Computed values

Q: What does transition-state theory on HSE06-D3(BJ)//r2SCAN+rVV10 give for (1-ethyl-1,4-cyclohexadiene)(ethylbenzene)ruthenium adsorbed on a-TiO$_2$ with an OH site density of 4.1 sites/nm² (1.46 nm² supercell) (remark: not checked against measurements; crowded by its periodic images; one patch of a glass that a learned potential made)?
A: The Arrhenius activation energy of molecular desorption (250 °C) is 1.53 eV, the log10 of the rate constant of molecular desorption in s⁻¹ (150 °C) is 0.1, the log10 of the rate constant of molecular desorption in s⁻¹ (250 °C) is 3.6, the log10 of the rate constant of molecular desorption in s⁻¹ (350 °C) is 6.0 and the log10 of the rate constant of molecular desorption in s⁻¹ (450 °C) is 7.6.

Task: estimate the DFT (r2SCAN) result for an In atom (with a share of the trapped electrons; neighbours O at 2.09, 2.23, 2.38 and 2.40 Å; nearest metal Zn at 2.65 Å; 1.89 Å from the defect) at an O vacancy (charge 0; the missing O was bonded to 1 In, 1 Ga and 2 Zn; nearest metals In at 1.9 Å, Zn at 2.0 Å, Zn at 2.2 Å, Ga at 2.3 Å and Zn at 3.6 Å) in a-InGaZnO$_4$ (low density, 5.53 g/cc) (remark: not checked against measurements; a learned potential made the glass; with the core hole its sign may differ).
Answer: initial-state In 1s binding-energy shift (relative to its element's mean in the defect-free film) 0.15 eV and initial-state In 1s binding-energy shift (relative to the same atom without the defect) 0.24 eV

Task: estimate the HSE06 on r2SCAN geometries result for a Ga atom (neighbours O at 1.82, 1.88, 1.90, 1.91 and 2.34 Å; nearest metal Ga at 2.77 Å; 4.6 Å from the defect) at an O vacancy (charge +1; the missing O was bonded to 3 Ga; nearest metals Ga at 1.8 Å, Ga at 1.8 Å, Ga at 2.1 Å, Ga at 3.6 Å and Ga at 3.7 Å) in amorphous InGaO_x (In/Ga = 1/5) (remark: a learned potential made the glass; this form is never the stable one in HSE06).
Answer: net s spin on the atom (in its PAW sphere) 0.005 electrons, net p spin on the atom (in its PAW sphere) 0.003 electrons and net d spin on the atom (in its PAW sphere) 0.001 electrons

Q: What does ωB97X-D3(BJ) give for gaseous MoS3⁺ (doublet, rearranged, cation of: molybdenum trisulfide)?
A: The zero-point energy is 0.134 eV.

Task: estimate the HSE06 on r2SCAN+rVV10 geometries result for a vacuum-separated HfO$_2$ (101) slab containing 3 cation planes and constructed from the non-centrosymmetric orthorhombic structure (space group Pca2_1) (polar axis: c, adsorbates: none, face labels: as-cut polarization) (remark: not checked against measurements).
Answer: energy of the crystal that it was cut from relative to the bulk monoclinic (P21/c) phase 72.4 meV per cation

Q: What does r2SCAN+rVV10 give for the reaction AsH3(g) → AsH2* + H* (dissociative adsorption) at the two atoms of one dimer (bare Ge and bare Ge) on clean Si(001)-2×1, with its top two layers of Ge (2.36 nm² cell)?
A: The zero-point correction to the activation barrier (from the adsorbed state) is -0.09 eV, the zero-point correction to the transition-state energy (relative to the separated reactants) is -0.03 eV, the zero-point correction to the adsorption energy before reaction is 0.06 eV and the zero-point correction to the reaction energy (from the separated reactants to the product) is 0.04 eV.

Q: What does PBEsol on r2SCAN geometries give for the antiphase domain boundary on (110) in cubic gallium(III) nitride (F-43m) (with an in-plane translation away from the ideal structure) (remark: not checked against measurements)?
A: The fault energy is 3329 mJ/m².

Q: What does transition-state theory on CCSD(T)//PBE0-D3(BJ) give for the gas-phase reaction BH2(OEt) → BH3 + MeCHO (remark: not checked against measurements; the saddle lies below the separated products)?
A: The log10 of the high-pressure rate constant in s⁻¹ (200 °C) is -10.0, the log10 of the high-pressure rate constant in s⁻¹ (300 °C) is -5.9 and the log10 of the high-pressure rate constant in s⁻¹ (400 °C) is -3.0.

Q: What does hybrid DFT (HSE06) give for V_O near the SiO$_2$/4H-SiC(11-20) interface (a-SiO$_2$ side, 1.7 Å from interface 2, site with 2 Si nearest neighbors) (remark: one site in one model; this method missed its lab check)?
A: The isotropic Si-29 hyperfine coupling of the atom with the most spin (charge state -1) is -874.8 MHz.

Q: What does RPBE//rev-vdW-DF2 give for CN_ad → C$_{ad}$ + N_ad on the (211) surface of Rh (remark: not checked against measurements)?
A: The reaction energy (each species adsorbed separately) is -0.02 eV.

Task: estimate the RPBE//r2SCAN+rVV10 result for the reaction BCl3 → BCl2* + Cl* (dissociative adsorption) on (0001)-oriented SiO$_2$ in the α-quartz phase with an uncovered, siloxane-bridged surface (1.44 nm² supercell) (remark: not checked against measurements; may be largely strain).
Answer: reaction energy (from the separated reactants to the product) 3.98 eV

Q: What does r2SCAN with semicore states give for a Ga atom (bonded to 4 O at 1.82 to 1.89 Å) in amorphous InGaO_x (In/Ga = 3/1) (quenched sample no. 2, free of defects) (remark: such values missed their lab check; a learned potential made the glass)?
A: The quadrupole coupling C_Q of ⁷¹Ga is 16.5 MHz.

Q: What does r2SCAN+rVV10 on rev-vdW-DF2 geometries give for an ordered monolayer of the phosphonic acid C6H7O3P (R-PO(OH)2 → RPO3* + H2, R = phenyl) on pristine (0001) facet of Co (grafting density 3.81 molecules/nm², 2 per simulation cell) (remark: not checked against measurements; uncertain by about 0.2 μB)?
A: The change in the ferromagnetic slab's spin moment on coating is 0.7 μB per molecule.

Q: What does PBEsol + Kubo-Greenwood give for randomly distributed substitutional Pd on Al sites in cubic PdAl (P2$_1$3) (concentration 12% on the aluminum sublattice, 6.2 per 100 sites overall, frozen ions, orientationally averaged) (remark: not checked against measurements)?
A: The residual resistivity is 55.3 μΩ cm and the residual resistivity per defect concentration is 8.8 μΩ cm per % of sites.

Q: What does PBEsol ΔSCF on r2SCAN geometries give for Ti on Hf's site in HfSiO4 (I41/amd) (charge 0, atom: Si with 4 O at 1.63 to 1.64 Å, 3.6 Å from the defect) (remark: such values missed their lab check; the frozen core may make Si's shifts 10 to 20% too large)?
A: The core-level Si 2p binding-energy shift (relative to the perfect crystal) is 0.00 eV.

Q: What does DFT (LDA) give for monoclinic (P21/c) ZrO2 with Ti on 6.25% of the cation sites (clamped to the polar phase's (001) plane at 0% biaxial strain, in its own lowest orientation, one quasi-random Zr30Ti2O64 cell) (remark: not checked against measurements)?
A: The energy relative to the polar Pca21 film is -38.8 meV per formula unit.

Q: What does HSE06 on r2SCAN geometries give for a Ga atom (bonded to 4 O; 3.51 Å from the defect) at interstitial H (charge -1; as H on metal; nearest metals Zn at 1.7 Å, Zn at 1.9 Å, In at 2.2 Å, Zn at 2.7 Å and Ga at 3.5 Å) in amorphous In-Ga-Zn-O (In:Ga:Zn = 1:1:2) (remark: such values missed their lab check; a learned potential made the glass; usually not the lowest form at this charge)?
A: The quadrupole coupling C_Q of ⁷¹Ga is 17.1 MHz.

Task: estimate the r2SCAN+rVV10 on r2SCAN geometries result for (111) cleavage through a layer of interstitial H in cubic platinum (Fm-3m) (H areal density 3.72 nm⁻², i.e. 1 per 4 in-plane primitive cells, uncharged cell, interlayer spacing 2.27 Å at the cut) (remark: not checked against measurements).
Answer: relaxed work of separation (both faces together) 3.49 J/m²

Q: What does rev-vdW-DF2 give for decomposition of adsorbed CH$_3$C to adsorbed CH$_3$ and adsorbed atomic carbon on Si-terminated CoSi$_2$(111) (remark: the surface itself rearranges)?
A: The C-C distance in the transition state (breaking bond) is 2.01 Å, the magnitude of the transition state's imaginary frequency (rigid slab) is 414 cm-1, the net Bader charge on the adsorbate in the transition state is -1.45 e and the zero-point correction to the forward barrier is -0.06 eV.

Task: estimate the r2SCAN+rVV10 result for an inhibitor layer of butyltrihydroxysilane (bound by Si(nBu)(OH)3 + OH* → SiC4H11O3* + H2O) on a-Al$_2$O$_3$ with an OH site density of 7.2 sites/nm² (1.11 nm² supercell) (remark: this method missed its lab check on layers' densities and losses; one patch of a glass that a learned potential made; sensitive to the site; the slab has a lower form).
Answer: reaction energy per added molecule (from 0 to 0.9 per nm²) -1.44 eV, reaction energy per added molecule (from 0.9 to 1.8 per nm²) -1.03 eV, reaction energy per added molecule (from 1.8 to 2.7 per nm²) -1.00 eV, reaction energy per added molecule (from 2.7 to 3.6 per nm²) -0.93 eV and reaction energy per added molecule (from 3.6 to 4.5 per nm²) -0.04 eV

Task: estimate the r2SCAN on r2SCAN+rVV10 geometries result for a surface Ru atom (bonded to 2 H and 9 Ru, and to O of the adsorbate; level with the adsorbate-free surface's top heavy atom; one of 3 alike) beside reacted MeCHO (turned into C2H5O (with H from the slab, on Ru)) on Ru(0001) slab with H adatoms in threefold fcc sites at full monolayer coverage (adsorbate coverage of 0.99 per nm²) (remark: other products may be lower).
Answer: Bader charge of Ru (ground state) 0.29 e and Bader charge of Ru (with the core hole, counting its charge) -0.03 e

Q: What does detailed balance with unit sticking on r2SCAN+rVV10//rev-vdW-DF2 give for Al(CH3)F2 adsorbed on Al-terminated Al3Ta(110) (remark: the same calculation in rev-vdW-DF2 missed its lab check on binding energies)?
A: The log10 of the desorption rate constant in s⁻¹ (200 °C) is -7.3, the log10 of the desorption rate constant in s⁻¹ (300 °C) is -3.1 and the log10 of the desorption rate constant in s⁻¹ (400 °C) is -0.1.

Task: estimate the r2SCAN with HSE06 band edges result for As on the O site in β-gallium(III) oxide (Wyckoff 4i, first shell of 3 Ga, mean neighbour distance 1.87 Å, at the chemical-potential limit most favourable to the defect (As: 0 eV, O: -2.88 eV, zero = pure element)) (remark: an unsure finite-size correction; not checked against measurements).
Answer: formation energy with Fermi level at valence band top (charge +5) -7.36 eV and formation energy with Fermi level at valence band top (charge +3) -3.03 eV

Q: What does RPBE//rev-vdW-DF2 give for Mo(CH$_2$CHCH$_2$)(a) → Mo(CH$_2$CCH$_2$)(a) + H(a) on the Mo(321) facet (remark: this method puts whole depositions too far uphill)?
A: The reaction energy (each species adsorbed separately) is 0.00 eV.